With PBE, we obtain for ordered NiGe0.25Si0.75 in R3, No. 146 ((0001)-plane biaxial strain: +1%) a D(E) averaged from about 0.2 eV below to about 0.2 eV above EF of 0.364 states/eV per atom, an energy difference ΔE with respect to the unstrained lattice of 1.739 meV per atom and a half-trace of the in-plane stress tensor (compression negative) of 2.237 GPa.
With LDA, we obtain for ZnSn2CuO4 in P4mm, No. 99 a D(E) averaged from about 0.2 eV below to about 0.2 eV above EF of 0.270 states/eV per atom.
With r2SCAN, we obtain for FeSe in P4/nmm (+1.5% uniaxial strain along [110]) (remark: doubtful) a D(E) averaged from about 0.2 eV below to about 0.2 eV above EF of 0.698 states/eV per atom and a ⟨vF⟩ of 2.537 10⁵ m/s.
With PBEsol, we obtain for ScLa3 in Imm2, No. 44 (+2.4% uniaxial deformation along [010]) (remark: doubtful: the average over energy may be far from the value at the Fermi level itself, and can even change the other way) a D(E) averaged from about 0.2 eV below to about 0.2 eV above EF of 1.688 states/eV per atom.
With r2SCAN+D3(BJ), we obtain for GeHg2SnO5 in P3m1 (at 1.5 GPa) a D(E) averaged from about 0.2 eV below to about 0.2 eV above EF of 0.159 states/eV per atom.
Calculations on Ni3Cu3Sn2 in Amm2 (-1.5% biaxial strain in the (001) plane) with PBEsol yield a D(E) averaged from about 0.2 eV below to about 0.2 eV above EF of 0.511 states/eV per atom, an energy difference ΔE with respect to the unstrained lattice of 4.809 meV per atom and a half-trace of the in-plane stress tensor (compression negative) of -3.700 GPa.
With revPBE, we obtain for VTi4CN4 in R3m, No. 160 a D(E) averaged from about 0.2 eV below to about 0.2 eV above EF of 0.476 states/eV per atom.
With r2SCAN, we obtain for TaAsCl in P-6m2, No. 187 a D(E) averaged from about 0.2 eV below to about 0.2 eV above EF of 0.428 states/eV per atom.